Computed values

Compound; Symmetry; Case; Method; Remark; Result
gallium monoarsenide; -; point defect Ni_i; r²SCAN with HSE06 band edges; "a lower state may be missing; a further charge may be stable"; "max. stable charge state q 1 e; minimum stable charge q_min 0.00 e"
gallium monophosphide; -; point defect Fe_Ga; DD-RSH-CAM; this method missed its lab check; "max. stable charge state q 0.00 e; minimum stable charge q_min -1 e"
cubic perovskite strontium titanium oxide; -; point defect W_i; DD-RSH-CAM; "a lower state may be missing; a further charge may be stable; this method missed its lab check"; "max. stable charge state q 6 e; minimum stable charge q_min 0.00 e"
BN; F-43m; interstitial Si; DD-RSH-CAM; "a lower state may be missing; this method missed its lab check"; max. stable charge state q 4 e
macedonite (lead titanium oxide); -; point defect Na_Pb; DD-RSH-CAM; this method missed its lab check; "max. stable charge state q 0.00 e; minimum stable charge q_min -1 e"
alpha-GeTe; -; Er-for-Ge substitution; DFT-HSE06; "a further charge may be stable; this method missed its lab check"; "max. stable charge state q 1 e; minimum stable charge q_min 0.00 e"
zinc monoselenide; -; point defect Cr_i; DFT-HSE06; "a lower state may be missing; a further charge may be stable; this method missed its lab check"; "max. stable charge state q 2 e; minimum stable charge q_min 0.00 e"
zinc-blende InP; F-43m; Bi on In's site; DD-RSH-CAM; a further charge may be stable; "max. stable charge state q 2 e; minimum stable charge q_min 0.00 e"